Calculated properties

1. zinc-blende GaAs in F4̄3m, Co dopant on a Ga site, charge -1, spin 3/2, about Td symmetry, nucleus: As with 4 Ga at 2.45 to 2.46 Å, 10.12 Å from the atom with the most spin, mean of 12 alike: PBEsol on HSE06 geometries ⁷⁵As nuclear quadrupole coupling constant -1.28 MHz, spin density integrated over the atom's Voronoi cell 0.004 electrons